First-principles data

Task: estimate the r²SCAN result for Sc4Hf2C4NBr (space group P-3m1).
Answer: formation energy -1.2 eV per atom